First-principles data

| Compound | Space group | Case | Theory | Remark | Result |
|---|---|---|---|---|---|
| Tl$_2$Hg$_3$Se$_4$ | C2/c | - | r²SCAN+rVV10 | - | ΔE for the lowest-energy site swap of two unlike atoms 0.77 eV |
| WSeS | P$\bar{3}$m1 | H in an interstitial position | the study of a defect in HSE06 (with r²SCAN+rVV10's lattice and size correction) | - | acceptor transition level of the defect above the valence band maximum (HSE06) 1.26 eV; HSE06 energy separation between the deepest defect level and the nearest band edge 0.36 eV; E$_C$ − E$_D$ of interstitial hydrogen (HSE06) 0.36 eV; HSE06 formation energy of H_i⁺ at the VBM (H$_2$ gas reference) 1.40 eV |
| Co6GeSi | P4/mmm | - | r2SCAN | - | bulk elastic modulus 213 GPa |
| SrCaHf2O6 | Imm2 | - | r2SCAN | - | bulk elastic modulus 169 GPa |
| ScMoO$_4$ | P$\bar{1}$ | NM calculation | HSE06 | - | theoretical E$_g$ (direct) 2.02 eV; volumetric mass density 4.98 g/cc |
| (100)-oriented Ba$_2$PrRuO$_6$ surface | C2/m | - | r²SCAN+rVV10 | from the mean of two faces 1.0 eV apart; about 1.5 eV more on a face of like energy; 4f levels left out | E$_{vac}$ − E$_{CBM}$ (semilocal DFT) 2.90 eV; semi-local DFT ionization potential (IP) 3.98 eV |
| CdInSbTe | R3m | - | HSE06 | - | theoretical E$_g$ (direct) 0.82 eV |
| CuGa$_2$SbTe$_2$ | I$\bar{4}$m2 | - | r2SCAN | - | atomic volume 27.9 Å^3/atom |